Computed values

Formula	Space group	System	Functional	Remark	Result
ordered NiSe0.5Te0.5	-	2D sheet, uniaxial Δa/a0 = +2.4% at fixed transverse dimensions, with a the shortest lattice vector	PBEsol	-	average distance from each atom to its closest neighbor 2.336 Å; z_max − z_min of the atomic positions 3.380 Å; minimum first-shell distance around Se 2.279 Å; maximum distance from Se to its first-shell neighbors 2.346 Å
SrZn5	P6/mmm	on the lattice of CaZn5	PBEsol	-	average distance from each atom to its closest neighbor 2.655 Å; ⟨d⟩ from the Sr site to its 18 NNs 3.260 Å
Zr2HfSiO8	Cmmm	on the lattice of Zr2TiSiO8	PBE	-	average distance from each atom to its closest neighbor 1.905 Å; ⟨d⟩ from the Hf site to its 6 NNs 2.077 Å
HfZrGe2O8	#47	with the lattice vectors of HfZrTi2O8	PBE	-	average distance from each atom to its closest neighbor 2.009 Å; ⟨d⟩ from the Ge site to its 6 NNs 2.013 Å
Ni4Ag5Sn3	P3m1	on the lattice of Ni4Cu5Sn3	PBEsol	-	average distance from each atom to its closest neighbor 2.495 Å; Ag-site bond distance averaged over the first neighbor shell 2.728 Å
VZn2Al	#123	under biaxial strain of -3% in the (100) plane, other dimensions fixed	PBE	-	average distance from each atom to its closest neighbor 2.642 Å; minimum first-shell distance around V 2.642 Å; maximum distance from V to its first-shell neighbors 2.682 Å
BaPbTi2O6	#6	under biaxial strain of -1.5% in the (001) plane, other dimensions fixed	PBEsol	-	average distance from each atom to its closest neighbor 2.032 Å; minimum first-shell distance around Pb 2.499 Å; maximum distance from Pb to its first-shell neighbors 2.633 Å
BiSbSe2Te	-	2D sheet, ε_biax = +1% in plane	r2SCAN	-	average distance from each atom to its closest neighbor 2.916 Å; z_max − z_min of the atomic positions 7.133 Å; minimum first-shell distance around Sb 2.830 Å; maximum distance from Sb to its first-shell neighbors 3.174 Å
B3N2As	P-6m2	on the lattice of B3N2P	r2SCAN+rVV10	-	average distance from each atom to its closest neighbor 1.608 Å; ⟨d⟩ from the As site to its 3 NNs 1.608 Å
Ge5SnSiC5	#6	uniaxial ε_[010] = +1%, ε⊥ = 0	PBEsol	-	average distance from each atom to its closest neighbor 1.935 Å; minimum first-shell distance around C 1.560 Å; maximum distance from C to its first-shell neighbors 2.099 Å
kesterite Cu2ZnSnS4	-	+2.25% shear, axes [100] and [001]	PBE	-	average distance from each atom to its closest neighbor 2.343 Å; minimum first-shell distance around Sn 2.464 Å; maximum distance from Sn to its first-shell neighbors 2.476 Å
VHfSiN	#160	with the lattice vectors of TiHfSiN	PBEsol	-	average distance from each atom to its closest neighbor 2.238 Å; ⟨d⟩ from the V site to its 3 NNs 2.032 Å
Cd2TiGeO6	#146	under biaxial strain of +2% in the (0001) plane, other dimensions fixed	PBE	-	average distance from each atom to its closest neighbor 2.000 Å; minimum first-shell distance around Ti 1.944 Å; maximum distance from Ti to its first-shell neighbors 2.092 Å
K2CuGaF6	#225	at p = 3 GPa	PBEsol	doubtful	average distance from each atom to its closest neighbor 2.116 Å
ordered Si0.5Ge0.2Sn0.3	#8	under biaxial strain of +3% in the (001) plane, other dimensions fixed	PBEsol	-	average distance from each atom to its closest neighbor 2.495 Å; minimum first-shell distance around Sn 2.599 Å; maximum distance from Sn to its first-shell neighbors 2.852 Å
siderite (FeCO3)	#167	+6.75% shear, axes [1-100] and [0001]	PBEsol	-	average distance from each atom to its closest neighbor 1.447 Å; minimum first-shell distance around Fe 2.059 Å; maximum distance from Fe to its first-shell neighbors 2.161 Å
GeSb2S4	-	2D sheet, ε_biax = -1% in plane	PBEsol	-	average distance from each atom to its closest neighbor 2.626 Å; z_max − z_min of the atomic positions 9.916 Å; minimum first-shell distance around Sb 2.630 Å; maximum distance from Sb to its first-shell neighbors 2.852 Å
NbW3S8	#25	uniaxial ε_[001] = +2.4%, ε⊥ = 0	PBE+D3(BJ)	-	average distance from each atom to its closest neighbor 2.418 Å; minimum first-shell distance around S 2.414 Å; maximum distance from S to its first-shell neighbors 2.473 Å
Ni3Zn3GaAs	#38	with the lattice vectors of Ni3Zn3GaSb	PBEsol	-	average distance from each atom to its closest neighbor 2.540 Å; ⟨d⟩ from the As site to its 12 NNs 2.688 Å
WVN2	#25	with the lattice vectors of NbVN2	r2SCAN	-	average distance from each atom to its closest neighbor 2.141 Å; ⟨d⟩ from the W site to its 6 NNs 2.163 Å
Sr2ZrHfO6	#225	-	r2SCAN	doubtful	average distance from each atom to its closest neighbor 2.228 Å; ⟨d⟩ from the Hf site to its 6 NNs 2.053 Å
MnFe2Pd3Ni6	#6	uniaxial ε_[001] = +1.5%, ε⊥ = 0	PBEsol	-	average distance from each atom to its closest neighbor 2.503 Å; minimum first-shell distance around Pd 2.503 Å; maximum distance from Pd to its first-shell neighbors 2.717 Å
AgInCl4	C2/m	+1.5% biaxial strain in the (100) plane, other dimensions held	PBE+D3(BJ)	-	average distance from each atom to its closest neighbor 2.570 Å; minimum first-shell distance around In 2.482 Å; maximum distance from In to its first-shell neighbors 2.617 Å
SbSc3O6	#146	with the lattice vectors of SbIn3O6	PBEsol	-	average distance from each atom to its closest neighbor 2.111 Å; ⟨d⟩ from the Sc site to its 6 NNs 2.175 Å